| Formula | Case | Theory | Remark | Equilibrium charge state for E_F = E_VBM of a-In3GaZn2O8 [e] | Defect charge state with the Fermi level at the conduction band edge of amorphous In3GaZn2O8 [e] |
|---|---|---|---|---|---|
| N substituting for O near the a-HfO2/a-In3GaZn2O8 interface | 0.5 Å into the amorphous HfO2 from interface 1, at a site bonded to 2 Hf + 1 In + 1 Zn | r2SCAN | one site in one model; shallow levels aren't counted; includes a wider rearrangement of the stack; a more oxidized form may be more stable | 5 | -1 |
| N substituting for O near the a-Al2O3/a-In3GaZn2O8 interface | 6.9 Å into the amorphous In3GaZn2O8 from interface 1 | HISS | one site in one model; shallow levels aren't counted; includes a wider rearrangement of the stack; a more oxidized form may be more stable | 5 | -1 |